Simulation summary

[HSE] CrMgO4 in Cmcm: magnetic moment = 0.0 μB per atom